Simulation summary

With r2SCAN on r2SCAN+rVV10 geometries, we obtain for a surface Hf atom (bonded to 6 O, and to N of the adsorbate; 1.1 Å below the adsorbate-free surface's top heavy atom) beside intact adsorbed HNMe2 on clean monoclinic HfO2(-111) surface (coverage 0.76 per nm²) a ground-state Bader charge of Hf of 2.64 e and a final-state Bader charge of Hf, including the core-hole charge of 2.76 e.